[r2SCAN+rVV10 with PBEsol's Born charges and ε∞] TiO2 in its rutile form, (111) film at +2% biaxial strain, space group C2, the ideal rutile cell's axes a ≤ b, single domain at 0 K and fixed strain (remark: this method missed its lab check; functionals give different space groups; undoped rutile TiO2 comes out much too soft): lowest principal static permittivity = 155, middle principal static permittivity = 191, highest principal static permittivity = 690
[DFT (r2SCAN)] V_Si near the HfO2/Si(001) interface, on the Si side, 3.1 Å from interface 1 (HfO2 on the top (001) face of Si), site with 4 Si nearest neighbors (remark: one site in one model; includes a wider rearrangement of the stack; the carrier is trapped on other atoms nearby; not converged with the cell's size; the same calculation in HSE06 missed its lab check): effective correlation energy U (charge +1) = 0.15 eV
[optB88-vdW//rev-vdW-DF2] adsorbed cyclo-C(CH2CH2)CHCHCHCH on the (110) surface of molybdenum (remark: the same calculation in rev-vdW-DF2 missed its lab check): formation energy (against CH4(g) and H2(g)) = 4.82 eV
[PBEsol (partly with r2SCAN force constants) + T-matrix] cubic BAs (F-43m), Ni on B's site, charge -1, 2 unpaired electrons (remark: not checked against measurements; leaves out scattering by the defect's spin or reorientation; from a small supercell, whose images affect the defect strongly; sensitive to a small gap between the defect's levels): resonant phonon-scattering frequency = 1.8 THz
[rev-vdW-DF2//r2SCAN+rVV10] O3/hydroxylated bixbyite Y2O3(111), bridging OH density 3.1 nm⁻², intact molecule, surface coverage 0.52 nm^-2 (remark: not checked against measurements; its spin isn't that in which it was relaxed; the gap nearly closes, so it's sensitive to the cell and method): adsorption energy (negative if bound) = -1.27 eV
[DFT (r2SCAN)] amorphous ternary oxide containing gallium and zinc in a mole ratio of 5 to 1, O atom (neighbours Ga at 1.85 Å (which has 4 O), Ga at 1.96 Å (4 O), Zn at 2.01 Å (4 O), Ga at 2.25 Å (5 O); 3.12 Å from the defect) at an O vacancy (charge +2; the missing O was bonded to 1 Ga and 2 Zn; nearest metals Ga at 2.3 Å, Zn at 2.9 Å, Ga at 2.9 Å, Zn at 2.9 Å and Ga at 3.3 Å) (remark: not checked against measurements; a learned potential made the glass; without the cell's charged background, about 0.2 eV higher per unit of positive charge; with the core hole its sign may differ): initial-state O 1s binding-energy shift (relative to its element's mean in the defect-free film) = 0.90 eV, initial-state O 1s binding-energy shift (relative to the same atom without the defect) = 0.42 eV
[ωB97M-V//ωB97X-D3(BJ)] gaseous NbCl4(SMe), name: tetrachloro(methanethiolato)niobium (remark: not checked against measurements): vertical ionization energy = 9.71 eV, adiabatic ionization energy = 8.79 eV, vertical electron affinity = 2.84 eV, adiabatic electron affinity = 3.25 eV, anion vertical detachment energy = 3.45 eV
[RPBE on rescaled r2SCAN geometries] TiN (titanium nitride) (Fm-3m), diffusion of interstitial O (remark: not checked against measurements): migration barrier for diffusion in three dimensions (without zero-point energy) = 1.07 eV, migration barrier for diffusion in three dimensions (with zero-point energy from r2SCAN) = 1.02 eV
[ωB97M-V/C-PCM//B3LYP-D4] the aqueous cleavage of the In-N bond of [In(OH)3-NH2]⁻ (a cluster model of InN in an alkali) by acid hydrolysis with H3O⁺, 3 further explicit waters, etchant at 1 mol/L, hydrolysis (remark: this method missed its lab check; the metal has fewer neighbors than in many solids, so may react far more easily than its film; the metal may hold too few waters; ωB97M-V's barriers on metals are below measured ones): Gibbs energy barrier at 25 °C (largest rise from the reactants or any minimum reached first) = 47.1 kJ/mol, log10 of the Eyring rate per bond in s⁻¹ (25 °C, 1 mol/L of etchant) = 4.5
[r2SCAN+rVV10] SiF2 on bare CoSi2(111) terminated by a Si-Co-Si trilayer, intact molecule, surface coverage 0.91 nm^-2: net Bader charge on the adsorbate = 0.16 e, work function change on adsorption = 0.14 eV
[ωB97M-V/SMD//B3LYP-D4] cleavage of the Si–N bond of the silicon nitride cluster model SiF3-NHSiH3 by H3PO4 in aqueous solution, 3 additional explicit water molecules, 1 M etchant, associative mechanism (remark: this method missed its lab check): electronic energy of the third intermediate relative to the separated reactants (adduct) = -118.0 kJ/mol, electronic energy of the fourth transition state relative to the separated reactants (Si-N breaks and 3 H transfers) = -48.3 kJ/mol, electronic energy of the product complex relative to the separated reactants = -116.5 kJ/mol
[ωB97M-V//ωB97X-D3(BJ)] PF3⁻ + Ir(CO) fragmentation channel of gas-phase Ir(CO)(PF3)⁻ (remark: not checked against measurements; unsure, as CCSD(T) disagrees): dissociation energy at 0 K = 4.12 eV